| Crystal | System | Method | Remark | C_Q(⁷¹Ga) [MHz] |
|---|---|---|---|---|
| amorphous InGaZnO4 | Ga atom (bonded to 6 O; to 5 O without the defect; 3.61 Å from the defect) at an O vacancy (charge 0; the missing O was bonded to 3 In and 1 Zn; nearest metals In at 1.5 Å, In at 2.0 Å, In at 2.4 Å, Zn at 2.5 Å and Zn at 3.1 Å) | HSE06 on r²SCAN geometries | such values missed their lab check; a learned potential made the glass | -23.9 |